DFT results

## cubic trimolybdenum silicide (Pm-3n), Mn hopping between interstitial positions
DFT (r2SCAN) results
Bader charge of Mn (at the transition state): -0.45 e
magnetic moment of Mn (at the transition state): 1.07 μB
relaxation volume (at the transition state): 18.8 Å³
shortest Mn-Mo distance (at the transition state): 2.06 Å
shortest Mn-Si distance (at the transition state): 2.11 Å